{"formula": "Ir4Sc3Zn", "sg": "P4/mmm", "case": "(103) surface", "xc": "r²SCAN", "work function [eV]": 4.20}
{"formula": "GeNSc2", "sg": "P63/mmc", "case": "(21-30) surface", "xc": "PBEsol", "work function [eV]": 2.87}
{"formula": "Ta4C5", "sg": "I4/m", "case": "(001) surface", "xc": "r²SCAN", "work function [eV]": 4.60}
{"formula": "CsCl-type AgSc", "case": "(111) surface", "xc": "r²SCAN", "work function [eV]": 3.21}
{"formula": "CrO6Ti2", "sg": "P-31m", "case": "(0001) surface", "xc": "r2SCAN+U+rVV10", "work function [eV]": 7.77}
{"formula": "Li2PdSb", "sg": "Fm-3m", "case": "(111) surface", "xc": "r2SCAN+rVV10", "work function [eV]": 3.89}
{"formula": "HfN5Y4", "sg": "I4/m", "case": "(001) surface", "xc": "r2SCAN+rVV10", "work function [eV]": 1.79}
{"formula": "AgIn2Na2", "sg": "R-3m", "case": "(11-20) surface", "xc": "r²SCAN", "work function [eV]": 2.65}
{"formula": "Hf5O2", "sg": "C2/c", "case": "(20-1) surface", "xc": "r²SCAN", "work function [eV]": 4.27}
{"formula": "CTa3", "sg": "R-3m", "case": "(10-14) surface", "xc": "r²SCAN", "work function [eV]": 4.44}
{"formula": "Hf2OsRe", "sg": "Fm-3m", "case": "(331) surface", "xc": "r²SCAN", "work function [eV]": 4.36}
{"formula": "Ag26HgF27", "sg": "Fm-3m", "case": "(100) surface", "xc": "r²SCAN", "work function [eV]": 4.87}
{"formula": "Zr3Te2", "sg": "I4/mmm", "case": "(001) surface", "xc": "rev-vdW-DF2", "work function [eV]": 4.33}
{"formula": "aluminum telluride (Al2Te3)", "sg": "R-3m", "case": "(0001) surface", "xc": "r2SCAN+D4", "work function [eV]": 5.49}
{"formula": "BMoNb", "sg": "Cmcm", "case": "(130) surface", "xc": "r²SCAN", "work function [eV]": 4.01}
{"formula": "L12 La3In", "sg": "Pm-3m", "case": "(111) surface", "xc": "r²SCAN", "work function [eV]": 3.13}